{"formula": "monoclinic Cd₃CuCsTe₄", "sg": "Cm", "xc": "r2SCAN+rVV10", "V/N [Å3/atom]": 34}
{"formula": "monoclinic MoO₃ (molybdenum trioxide)", "sg": "P2₁", "xc": "r2SCAN+rVV10", "remark": "without LO-TO splitting", "highest Γ-point phonon frequency [1/cm]": 1001, "experiment": "MoO3 (α, orthorhombic, Pnma): highest zone-centre phonon = 995 cm⁻¹ (powder, Raman-active modes only, Raman scattering)"}
{"formula": "TaRhP", "sg": "Pnma", "xc": "optB86b-vdW", "calculated bandgap energy [eV]": 0.0, "experiment": "band gap = 0 eV (C37 (Co2Si type), a metal, no gap)"}
{"formula": "tetragonal SnLi₂GeS₄", "sg": "I-42m", "xc": "r2SCAN+rVV10", "highest hole effective mass in any crystal direction [m0]": 0.85, "VB1–VB2 splitting at the VBM [eV]": 0.48, "smallest splitting between the lowest and next conduction bands near the conduction band minimum [eV]": 0.36, "minimum energy spacing between the highest and second-highest valence bands near the band edge [eV]": 0.34}